Computed values

r²SCAN+U predicts that Cs2MoF7 (C2/c) has a NN Mo–F separation of 1.91 Å and a NN Cs–F separation of 2.88 Å.

r²SCAN predicts that Gd3Sc5O12 (Ia-3d) has a NN Sc–O separation of 1.96 Å and a NN Gd–O separation of 2.43 Å.

r²SCAN gives tetragonal AgPdInF₆ (P4₂nm) a NN In–F separation of 2.08 Å, a NN Pd–F separation of 2.18 Å and a NN Ag–F separation of 2.35 Å.

r²SCAN+U+rVV10 gives trigonal KAgFe₂I₈ (P3̄) a NN Fe–I separation of 2.55 Å, a NN Ag–I separation of 2.99 Å and a NN K–I separation of 4.09 Å.

r²SCAN+U+rVV10 predicts that tetragonal Cs₂CrCl₅ (P4/mmm) has a NN Cr–Cl separation of 2.35 Å and a NN Cs–Cl separation of 3.54 Å.

r²SCAN predicts that Y5Ga3 (P63/mcm) has a NN Y–Ga separation of 2.98 Å.

r²SCAN+rVV10 gives C18H12ClN2O2Rh (P-1) a NN H–C separation of 1.08 Å, a NN C–O separation of 1.14 Å, a distance between nearest carbon atoms of 1.22 Å, a NN N–C separation of 1.34 Å, a NN Rh–C separation of 1.82 Å and a NN Rh–Cl separation of 2.39 Å.

r²SCAN predicts that tetragonal Ca₂NbPt₃Si₄ (P4̄m2) has a NN Pt–Si separation of 2.43 Å, a NN Nb–Si separation of 2.56 Å and a NN Ca–Si separation of 3.15 Å.

r²SCAN predicts that orthorhombic Ca₅Al₂P₆ (Pbam) has a distance between nearest phosphorus atoms of 2.26 Å, a NN Al–P separation of 2.36 Å and a NN Ca–P separation of 2.89 Å.

r²SCAN gives Li2PaPuO6 (R-3) a NN Li–O separation of 1.95 Å, a NN Pu–O separation of 2.14 Å and a NN Pa–O separation of 2.18 Å.

r²SCAN gives monoclinic Mg₂Pd₄Cu₃ (C2/m) a distance between nearest copper atoms of 2.49 Å, a NN Pd–Cu separation of 2.61 Å and a NN Mg–Pd separation of 2.65 Å.

r²SCAN predicts that tetragonal ZrNb₂Ge₂ (P4/mbm) has a distance between nearest germanium atoms of 2.58 Å, a NN Nb–Ge separation of 2.68 Å and a NN Zr–Ge separation of 2.75 Å.

r²SCAN+rVV10 predicts that GdAg3Cl6 (C2) has a NN Gd–Cl separation of 2.68 Å and a NN Ag–Cl separation of 2.70 Å.

r²SCAN predicts that SrPdAg3 (P21/m) has a NN Pd–Ag separation of 2.73 Å, a distance between nearest silver atoms of 2.74 Å and a NN Sr–Pd separation of 2.96 Å.

r²SCAN gives tetragonal Ba₂Pd₄AgGa₃ (P4̄m2) a NN Pd–Ga separation of 2.55 Å, a NN Pd–Ag separation of 2.71 Å and a NN Ba–Pd separation of 3.41 Å.

r²SCAN predicts that orthorhombic K₃Cu₂O₄ (Cmcm) has a NN Cu–O separation of 1.84 Å and a NN K–O separation of 2.61 Å.

r²SCAN+U+rVV10 gives rhombohedral Na₂SrMnBr₆ (R3) a NN Mn–Br separation of 2.69 Å, a NN Na–Br separation of 2.85 Å and a NN Sr–Br separation of 2.99 Å.

r²SCAN predicts that MgFe2CoC (P4/mmm) has a NN Fe–C separation of 1.93 Å, a NN Co–C separation of 1.94 Å and a NN Mg–Co separation of 2.73 Å.

r²SCAN predicts that orthorhombic Cs₂SeOF₄ (Cmcm) has a NN Se–O separation of 1.61 Å, a NN Se–F separation of 1.99 Å and a NN Cs–F separation of 2.97 Å.

r²SCAN gives orthorhombic Mn₆NiRh₅ (Immm) a NN Mn–Ni separation of 2.58 Å and a NN Mn–Rh separation of 2.58 Å.

r²SCAN+rVV10 predicts that C10H6ClNO (P21/c) has a NN C–H separation of 1.08 Å, a NN C–O separation of 1.22 Å, a NN C–N separation of 1.29 Å, a distance between nearest carbon atoms of 1.37 Å and a NN C–Cl separation of 1.76 Å.

r²SCAN predicts that Mg3Zn2 (Immm) has a distance between nearest zinc atoms of 2.47 Å and a NN Mg–Zn separation of 2.70 Å.

r²SCAN+U predicts that BaSrCoWO6 (R3m) has a NN W–O separation of 1.92 Å, a NN Co–O separation of 2.10 Å, a NN Sr–O separation of 2.83 Å and a NN Ba–O separation of 2.84 Å.

r²SCAN+U+rVV10 gives trigonal KPbCrCl₆ (P312) a NN Cr–Cl separation of 2.37 Å, a NN Pb–Cl separation of 2.87 Å and a NN K–Cl separation of 3.09 Å.

r²SCAN predicts that orthorhombic Ca₇VN₆ (Pbcn) has a NN V–N separation of 1.82 Å and a NN Ca–N separation of 2.35 Å.

r²SCAN+U predicts that Mn2MoO6 (P42/mnm) has a NN Mn–O separation of 1.93 Å and a NN Mo–O separation of 1.94 Å.

r²SCAN predicts that orthorhombic NdCo₂In (Pmma) has a distance between nearest cobalt atoms of 2.45 Å, a NN Nd–Co separation of 2.78 Å and a NN Co–In separation of 2.81 Å.

r²SCAN predicts that tetragonal La₂CuZn (P4/mmm) has a NN La–Cu separation of 3.21 Å and a NN La–Zn separation of 3.21 Å.

r²SCAN gives triclinic Ag₂Al₁₃ (P1̄) a NN Ag–Al separation of 2.79 Å and a distance between nearest aluminum atoms of 2.79 Å.

r²SCAN predicts that Ba2TbReO6 (Fm-3m) has a NN Re–O separation of 1.96 Å, a NN Tb–O separation of 2.24 Å and a NN Ba–O separation of 2.97 Å.

r²SCAN+U gives α-PbNi(SeO₃)₂ a NN Se–O separation of 1.66 Å, a NN Ni–O separation of 2.02 Å and a NN Pb–O separation of 2.54 Å.

r²SCAN predicts that monoclinic BaCaTiO₄ (P2₁/m) has a NN Ti–O separation of 1.78 Å, a NN Ca–O separation of 2.32 Å and a NN Ba–O separation of 2.54 Å.